First-principles data

tetragonal SnSiO₄ (I-4), biaxially strained by +1.5% in the (001) plane
functional: HSE06
a-axis length: 5.395 Å
c: 7.743 Å
density: 3.106 g/cm³
nearest-neighbor distance averaged over all atoms: 1.672 Å
shortest center-to-vertex distance in the O coordination polyhedron: 1.621 Å
first-shell O bond distance (max.): 1.621 Å

cubic strontium fluoride (Fm-3m), relaxed from Pnma
functional: r2SCAN
incompressibility: 76 GPa
observed: bulk modulus 70.6 GPa (260 K, from single-crystal elastic constants)

tetragonal Ni₄Zn₃Al (I4/mmm), at 2.5 gigapascals
functional: SevenNet-0 (machine-learned potential)
atomic volume: 11.9 Å3/atom

AuIn2Sn (I-4m2)
functional: HISS+SOC
DOS near E_F (about ±0.2 eV): 0.367 states/eV per atom
⟨v_F⟩: 13.37 10⁵ m/s